PBE+D3(BJ) gives ordered ScSbSe1.5Te1.5 (#8) (under 4.5 GPa pressure) a harmonic average of the effective mass of holes over crystal directions of 0.636 m_0.
GFN1-xTB (tight binding) predicts that Ag4 Cl3 F1 (#123) (+1% biaxial strain parallel to (110)) has a harmonic average of the effective mass of holes over crystal directions of 0.981 m_0, a strain energy of 1.328 meV/atom and a mean in-plane normal stress in the tension-positive convention of 1.020 GPa.
mBJ predicts that O9 Pb3 Sn2 Zr1 (#25) has a harmonic average of the effective mass of holes over crystal directions of 0.882 m_0.
DFT-LDA gives Mg3 S1 Te2 (#119) a harmonic average of the effective mass of holes over crystal directions of 0.441 m_0.
DFT (PBEsol) gives Al2 La1 Lu1 O6 (#121) a harmonic average of the effective mass of holes over crystal directions of 1.043 m_0.
rev-vdW-DF2 predicts that Hf1 S3 Se1 Sn1 (#156) (uniaxial strain ε = -1.2% along [1-100]) has a harmonic average of the effective mass of holes over crystal directions of 0.310 m_0, a strain energy of 1.252 meV/atom and a σ_uniaxial (tensile > 0) of -1.431 GPa.
DFT-LDA predicts that SrCa2F6 (I4/mmm) (-1% biaxial strain in the (001) plane) has a harmonic average of the effective mass of holes over crystal directions of 1.880 m_0, a strain energy of 1.566 meV/atom and a mean in-plane normal stress in the tension-positive convention of -1.908 GPa.
DFT (PBE) gives ordered Ge0.5Si0.5O2 (#13) (+2% biaxial strain parallel to (001)) (remark: doubtful) a harmonic average of the effective mass of holes over crystal directions of 1.352 m_0.
r2SCAN meta-GGA gives ZrSiO4 (P4/nbm) (+1.5% shear strain between [100] and [001]) a harmonic average of the effective mass of holes over crystal directions of 1.908 m_0, a strain energy of 0.861 meV/atom and a tangential stress of 1.852 GPa.
DFT (PBEsol) predicts that La1 O7 Sc1 Si2 (#5) (under 16 GPa pressure) (remark: doubtful) has a harmonic average of the effective mass of holes over crystal directions of 1.998 m_0.
DFT-LDA gives beta-Si3N4 (uniaxial strain ε = -1% along [0001]) a harmonic average of the effective mass of holes over crystal directions of 0.992 m_0.
DFT-LDA predicts that Al3 B1 In2 N6 (#8) (remark: doubtful) has a harmonic average of the effective mass of holes over crystal directions of 0.672 m_0.
r2SCAN meta-GGA predicts that Na2TaNbO6 (Fm-3m) (+2% uniaxial strain along [110]) (remark: doubtful) has a harmonic average of the effective mass of holes over crystal directions of 1.603 m_0.
GLLB-SC gives h-BN ((0001)-plane biaxial strain: +2%, cell clamped out of plane) (remark: doubtful) a harmonic average of the effective mass of holes over crystal directions of 1.134 m_0.
DFT (PBEsol) predicts that ordered BiIn0.5Ga0.5O3 (#187) has a harmonic average of the effective mass of holes over crystal directions of 1.326 m_0.
DFT (PBEsol) predicts that a sheet of ZrPtS2Se2 (+3% uniaxial strain along a shortest lattice vector) has a harmonic average of the effective mass of holes over crystal directions of 0.621 m_0, a strain energy of 7.566 meV/atom and an in-plane uniaxial stress (+ tensile, − compressive) of 2.241 N/m.
DFT (PBE) predicts that ZnSn2CdO4 (P4mm) has a harmonic average of the effective mass of holes over crystal directions of 0.508 m_0.
vdW-DF-cx gives α-PbF2 ((001)-plane biaxial strain: +3.6%, cell clamped out of plane) a harmonic average of the effective mass of holes over crystal directions of 2.012 m_0, a strain energy of 13.70 meV/atom and a mean in-plane normal stress in the tension-positive convention of 3.443 GPa.
rSCAN predicts that ordered Ga1.5Al0.5BN3 (#8) has a harmonic average of the effective mass of holes over crystal directions of 0.658 m_0.
PBEsol+U predicts that Ba3 O9 Ti2 Zr1 (#99) (remark: doubtful) has a harmonic average of the effective mass of holes over crystal directions of 1.186 m_0.
DFT-LDA gives Ag1 La4 Li1 O8 (#65) a harmonic average of the effective mass of holes over crystal directions of 1.310 m_0.
DFT (PBE) gives Al6 N5 P1 (#8) ((001)-plane biaxial strain: -3%, cell clamped out of plane) (remark: doubtful) a harmonic average of the effective mass of holes over crystal directions of 0.369 m_0.
r2SCAN+D3(BJ) predicts that Br4 Sn1 (#14) (strained +1.5% in shear between [010] and [001]) (remark: doubtful) has a harmonic average of the effective mass of holes over crystal directions of 1.439 m_0.
GLLB-SC gives HgZnS2 (Cm) (+1.6% biaxial strain in the (001) plane) a harmonic average of the effective mass of holes over crystal directions of 0.294 m_0.